Simulation summary

| Crystal | Space group | System | Theory | Remark | Result |
|---|---|---|---|---|---|
| YNaK2Cl6 | R-3 | biaxially strained by +3% in the (0001) plane | HSE | - | volume 31 Å³/atom |
| V2CaSrO7 | C2 | - | r²SCAN | doubtful | CBM effective mass 2.54 mₑ |
| CsCdAlP2 | C2/m | - | HSE | - | calculated minimum direct energy gap 1.764 eV |
| NiY2O4 | I4/mmm | - | GGA-PBEsol | - | highest zone-center phonon frequency of the computed cell 786.8 1/cm; largest local spin magnetic moment μ_spin 1.140 Bohr magnetons |
| Sn6GeSi5 | P3m1 | biaxially strained by -1.5% in the (11-20) plane | GFN1-xTB (tight binding) | - | total energy per atom referenced to zero strain 3.894 meV per atom; average in-plane stress (tensile positive) -1.507 GPa |
| CdCs2SbH | P21/m | - | GGA-PBEsol | - | formation energy per atom -0.3 eV/atom |
| ordered CuInSe1.75S0.25 | Imm2 | - | r²SCAN | - | volume 24 Å³/atom |
| CsPbCO3H | P-6m2 | at 4.5 gigapascals | r²SCAN | - | lattice parameter a 5.326 Å; lattice parameter c 4.692 Å; mass per unit volume 5.779 g/cc; mean NN distance 1.828 Å; minimum distance from C to its nearest neighbors 1.289 Å; distance from C to its farthest first-shell neighbor 1.289 Å |
| Sn2PdNi9 | P4/mmm | - | MACE-MPA-0 (machine-learned potential) | - | bulk modulus 173 GPa |
| Cd3Pb2SeTe4 | Immm | - | r²SCAN | - | lattice parameter a 4.353 Å; lattice parameter b 6.306 Å; lattice parameter c 21.72 Å; mass per unit volume 7.468 g/cc; mean NN distance 3.008 Å |
| InAl5P6 | C222 | -2.25% biaxial strain in the (001) plane, other dimensions held | r²SCAN | - | CBM effective mass 0.34 mₑ |
| ordered Sn0.5Ge0.5O | Pc | biaxially strained by -0.5% in the (010) plane | HSE | - | calculated bandgap 2.5 eV |
| GaAlZr6P | P-6 | - | MACE-MPA-0 (machine-learned potential) | - | volume 20 Å³/atom |
| Sr2Zr3O8 | C2/m | at 8 GPa | rigid-ion Morse (force field) | - | volume 15 Å³/atom |
| Ti2Ir2CoCuAl2 | P-4m2 | spins parallel | GGA-PBEsol | - | magnetic moment 0.2 μB per atom |
| cubic CaSiO3 perovskite | Pm-3m | -3% uniaxial strain along [001] | GGA-PBEsol | - | hole effective mass m_h* harmonically averaged over directions 0.871 mₑ; total energy per atom referenced to zero strain 8.186 meV per atom; uniaxial stress (tension positive) -9.849 GPa |
| Xe | R-3m | at 4 GPa | PET-OMat-S+D3(BJ) (machine-learned potential) | - | relative enthalpy ΔH vs. the face-centered cubic structure 1.990 meV per atom |
| AlV2B2 | Cmmm | using the Mn2AlB2 cell parameters | DFT-LDA | - | magnetic moment 0.0 μB per atom |
| MnIr2Ge | Fm-3m | on the lattice of ZnIr2Ge | WC | - | density of states within about 0.2 eV of the Fermi energy 0.632 states/eV per atom; average Fermi velocity 3.167 10⁵ m/s; spin polarisation of the electronic states near the Fermi level 4.50 %; largest local spin magnetic moment μ_spin 3.498 Bohr magnetons |
| BiCu2In2Sb | P-4m2 | at 4 gigapascals | GGA-PBEsol | doubtful: the k-mesh, or the interpolation on it, may be too coarse | density of states within about 0.2 eV of the Fermi energy 0.484 states/eV per atom |
| Co6VGe | P4/mmm | - | BLYP | - | density of states within about 0.2 eV of the Fermi energy 1.145 states/eV per atom; spin polarisation of the electronic states near the Fermi level -64.29 %; largest local spin magnetic moment μ_spin 1.515 Bohr magnetons |
| Fe4TiMg | F-43m | - | EAM (force field) | - | v_L (polycrystal) 6.652 km s⁻¹; speed of sound (shear waves, polycrystal) 3.585 km s⁻¹; elastic Debye temperature θ_D 493.6 K |
| BeAs2 | C2/c | biaxially strained by -0.8% in the (001) plane | GGA-PBEsol | doubtful: the gap is so narrow that the bands may be inverted | CBM effective mass 0.38 mₑ |
| MoNbF6 | Fm-3m | - | HSE12s | - | magnetic moment 0.1 μB per atom |
| C4H11NO2Te | Pmn21 | - | HSE06+D3(BJ) | - | calculated bandgap 4.0 eV |
| ordered In0.25Ga0.125Al0.625N | Cm | - | DFT-LDA | - | calculated bandgap 2.1 eV |
| Fe3Ni | P63/mmc | at 8 GPa | PBEsol+DMFT | - | largest long-lived d-shell local moment in the paramagnetic state 0.874 Bohr magnetons; maximum equal-time d-shell moment 1.974 Bohr magnetons; quasiparticle mass enhancement 1/Z 2.158 |
| CoRu4Zr5 | P4/mmm | - | DFT-LDA | doubtful | density of states within about 0.2 eV of the Fermi energy 0.495 states/eV per atom |
| ordered Cd0.2Hg0.6Zn0.2Se | Imm2 | - | GGA-PBEsol | - | formation energy per atom -0.4 eV/atom |
| ordered Cs2Rb0.5K0.5Bi | P-6 | - | N12 | doubtful: it includes the strain energy of another functional's geometry | energy relative to the ordered P-6m2 structure -0.783 meV per atom |
| pyrite-type GeN2 | Pa-3 | +1% biaxial strain in (001), no Poisson relaxation | QSGW | - | calculated bandgap 4.4 eV |
| SnZrHf4N8 | Amm2 | under uniaxial strain of -1.2% in the [010] direction | SevenNet-l3i5 (machine-learned potential) | - | total energy per atom referenced to zero strain 2.429 meV per atom; uniaxial stress (tension positive) -5.359 GPa |